{"compound": "ZrO2", "space_group": "Pca21", "system": "La on Zr's site", "method": "r2SCAN with HSE06 band edges", "zero-phonon line for electron capture in charge state 0 [eV]": 4.62, "reorganisation energy λ for electron capture by a centre of charge 0 [eV]": 1.23, "avg. phonon energy (e⁻ capture at q = 0) [meV]": 69, "HR factor S, lower limit (e⁻ capture, charge state 0)": 17.8, "classical barrier for nonradiative electron capture in the 0 charge state [eV]": 2.35, "Eem (radiative e⁻ capture, initial charge 0) [eV]": 3.39}
{"compound": "cubic double perovskite Ba2MgWO6", "system": "Mg(Ba) defect", "method": "r2SCAN with HSE06 band edges", "zero-phonon line for electron capture in charge state +1 [eV]": 3.66, "reorganisation energy λ for electron capture by a centre of charge +1 [eV]": 1.17, "Eem (radiative e⁻ capture, initial charge +1) [eV]": 2.49, "spectral width of the emission at T = 300 K (e⁻ capture, initial q = +1) [eV]": 0.66}
{"compound": "Ti3O3N2", "space_group": "Cm, no. 8", "system": "Al(Ti) defect, site 2a: 0 0 0", "method": "r2SCAN with HSE06 band edges", "remark": "further charges may be stable", "zero-phonon line for electron capture in charge state 0 [eV]": 2.58, "reorganisation energy λ for electron capture by a centre of charge 0 [eV]": 0.75, "avg. phonon energy (e⁻ capture at q = 0) [meV]": 67, "HR factor S, lower limit (e⁻ capture, charge state 0)": 11.1, "classical barrier for nonradiative electron capture in the 0 charge state [eV]": 1.12, "Eem (radiative e⁻ capture, initial charge 0) [eV]": 1.83}
{"compound": "double perovskite Ca3WO6", "system": "Li(Ca) defect, site 2a: 0 0 0", "method": "r2SCAN with HSE06 band edges", "remark": "further charges may be stable", "zero-phonon line for electron capture in charge state 0 [eV]": 3.52, "reorganisation energy λ for electron capture by a centre of charge 0 [eV]": 1.43, "avg. phonon energy (e⁻ capture at q = 0) [meV]": 49, "HR factor S, lower limit (e⁻ capture, charge state 0)": 29.4, "classical barrier for nonradiative electron capture in the 0 charge state [eV]": 0.76, "Eem (radiative e⁻ capture, initial charge 0) [eV]": 2.09}
{"compound": "Ge2ON2", "space_group": "Cmc21, no. 36", "system": "O(i) defect", "method": "r2SCAN with HSE06 band edges", "remark": "further charges may be stable", "zero-phonon line for hole capture in charge state -2 [eV]": 2.50, "reorganisation energy λ for hole capture by a centre of charge -2 [eV]": 0.83, "⟨ħω⟩ (h⁺ capture, initial q = -2) [meV]": 41, "lower limit on the Huang–Rhys factor for hole capture by a center of charge -2": 20.2, "classical hole capture barrier from the configuration coordinate diagram (initial charge -2) [eV]": 0.84, "photoluminescence peak energy for radiative recombination of a valence-band hole with the defect in charge state -2 [eV]": 1.67}
{"compound": "alpha-AgI3O8", "system": "V(O) defect, crystallographic site 4c, frac. coords. [0.08, 0.25, 0.41]", "method": "r2SCAN with HSE06 band edges", "remark": "further charges may be stable", "zero-phonon line for electron capture in charge state +2 [eV]": 2.38, "reorganisation energy λ for electron capture by a centre of charge +2 [eV]": 1.28, "avg. phonon energy (e⁻ capture at q = +2) [meV]": 29, "HR factor S, lower limit (e⁻ capture, charge state +2)": 44.1, "classical barrier for nonradiative electron capture in the +2 charge state [eV]": 0.24, "Eem (radiative e⁻ capture, initial charge +2) [eV]": 1.11}
{"compound": "YB3O6", "space_group": "Ibam, no. 72", "system": "O(i) defect", "method": "r2SCAN with HSE06 band edges", "remark": "further charges may be stable", "zero-phonon line for electron capture in charge state -1 [eV]": 4.73, "reorganisation energy λ for electron capture by a centre of charge -1 [eV]": 1.70, "Eem (radiative e⁻ capture, initial charge -1) [eV]": 3.03, "spectral width of the emission at T = 300 K (e⁻ capture, initial q = -1) [eV]": 0.98}
{"compound": "4H-SiC", "system": "Cu(C) defect, site 2a: 0 0 0.19", "method": "DD-RSH-CAM", "remark": "further charges may be stable", "zero-phonon line for electron capture in charge state +2 [eV]": 1.85, "reorganisation energy λ for electron capture by a centre of charge +2 [eV]": 0.52, "avg. phonon energy (e⁻ capture at q = +2) [meV]": 63, "HR factor S, lower limit (e⁻ capture, charge state +2)": 8.2, "classical barrier for nonradiative electron capture in the +2 charge state [eV]": 0.86, "Eem (radiative e⁻ capture, initial charge +2) [eV]": 1.33}